crystal & space group & theory & remark & result \\
\hline
Al$_{5}$InP$_{6}$ & #8 & GFN1-xTB (tight binding) & - & lowest optical phonon at the zone centre (negative if imaginary) 57.14 cm⁻¹ \\
MgTe$_{2}$Zn & #166 & PBEsol & doubtful & density of states within about 0.2 eV of the Fermi level 0.279 states/eV per atom \\
Fe$_{5}$Pt$_{2}$Ru & #65 & LDA & doubtful: it includes the strain energy of another functional's geometry & formation energy 0.07 eV/atom \\
MoNiPt & #44 & PBE & - & density of states within about 0.2 eV of the Fermi level 0.677 states/eV per atom; mean Fermi velocity 4.210 10⁵ m/s \\